DFT results

Calculations on Cu at an interstitial site paired with In on the Hf site (Cu_i–In_Hf) in monoclinic hafnium dioxide (charge +1, spin 1/2, about C1 symmetry, nucleus: O with 1 Cu at 1.91 Å, 2 Hf at 2.09 to 2.18 Å and 1 In at 2.24 Å, 1.91 Å from the atom with the most spin) with PBEsol on HSE06 geometries yield a ¹⁷O A_iso of -36.3 MHz, an anisotropic part b of the ¹⁷O hyperfine interaction (A∥ = a_iso + 2b) of -17.5 MHz, an electric quadrupole interaction constant eQV_zz/h of O-17 of -3.48 MHz and a net unpaired spin inside the atomic Voronoi polyhedron of 0.106 electrons.
With PBEsol on HSE06 geometries, we obtain for Cu at an interstitial site paired with N on the O site (Cu_i–N_O) in corundum (aluminium oxide) (charge +3, spin 3/2, about C1 symmetry, nucleus: O with 4 Al at 1.89 to 2.17 Å and 1 Cu at 1.93 Å, 2.75 Å from the atom with the most spin) a ¹⁷O A_iso of -12.5 MHz, an anisotropic part b of the ¹⁷O hyperfine interaction (A∥ = a_iso + 2b) of -9.33 MHz and a net unpaired spin inside the atomic Voronoi polyhedron of 0.167 electrons.
With HSE06 hybrid DFT, we obtain for Y on the Zr site paired with F on the O site (YZr–FO) in monoclinic zirconium oxide (P21/c, #14) (charge +1, spin 1/2, on the O site with 3 Zr at a mean 2.09 Å, about C1 symmetry, nucleus: O with 2 Zr at 2.16 to 2.18 Å and 1 Y at 2.40 Å, with the most spin) a ¹⁷O A_iso of -43.9 MHz, an anisotropic part b of the ¹⁷O hyperfine interaction (A∥ = a_iso + 2b) of -119 MHz, an electric quadrupole interaction constant eQV_zz/h of O-17 of -14.5 MHz, a η of 0.25, a net unpaired spin inside the atomic Voronoi polyhedron of 0.808 electrons and a s-projected spin magnetization within the atom's PAW sphere of 0.011 electrons.